First-principles data

[DFT-PBEsol] BaAlGeH in P3m1, +1.5% uniaxial strain along [0001]: conduction-band effective mass = 0.25 m₀
[DFT (LDA)] LaTi₂B₂ in I4/mmm: formation energy per atom = -0.11 eV per atom
[DFT-PBEsol] Ba3Y4O9 in R3: mh* (harmonic average over directions) = 1.148 m₀
[DFT-PBEsol] Pb₂MgSi₂O₇ in P4̄2₁m: conduction-band effective mass = 0.38 m₀
[SevenNet-l3i5 (machine-learned potential)] CrAg3 in I4/mmm: cell volume per atom = 17.7 A^3/atom
[DFT (r2SCAN)] PtFe₆Ni₇ in P4/mmm, P = 1.5 GPa: a-axis length = 2.543 angstrom, cell length c = 24.72 angstrom, ρ_calc = 9.772 g/cm^3, average nearest-neighbor distance ⟨dNN⟩ = 2.503 angstrom, distance from iron to the closest atom in its first coordination shell = 2.498 angstrom, distance from iron to the furthest atom in its first coordination sphere = 2.543 angstrom
[hybrid DFT (HSE06)] vanadium monotelluride in Cmcm, (001)-plane biaxial strain: +2%, cell clamped out of plane: magnetic moment per atom = 0.00 μB/atom
[DFT-PBEsol] La₅As₄Bi in I4/mmm, [110] axis strained uniaxially by -3% (remark: doubtful): real part of the complex refractive index at 193 nm = 1.285
[GAM] C₂Cl₁₆Si₆ in P1̄, P = 3 GPa: calculated energy band gap = 4.65 eV
[rev-vdW-DF2] Sr₂MgI₆ in C2/m: conduction-band effective mass = 0.36 m₀
[r2SCAN-L] NaLaIn₂I₆ in R3, [0001] axis strained uniaxially by -3%: mh* (harmonic average over directions) = 1.603 m₀
[PBEsol+DMFT] IrCoNi₂Al₄ in Cm: largest persistent d-electron local moment in the paramagnet = 0.400 Bohr magnetons, maximum instantaneous local moment of a d shell = 1.352 Bohr magnetons, quasiparticle mass enhancement = 1.393